First-principles data

Crystal	Case	Method	Remark	¹⁷O quadrupolar coupling constant C_Q [MHz]	EFG tensor asymmetry
a-InGaZnO4 (cooling rate 3 K/ps)	O atom (bonded to 1 In, 2 Ga and 1 Zn; 3.17 Å from the defect) at interstitial H (charge -1; as H on metal; nearest metals Zn at 1.7 Å, Ga at 1.8 Å, Ga at 3.0 Å, Zn at 3.3 Å and Ga at 3.3 Å)	r²SCAN	such values missed their lab check; a learned potential made the glass; usually not the lowest form at this charge; includes a lasting rearrangement of the glass	-2.82	0.25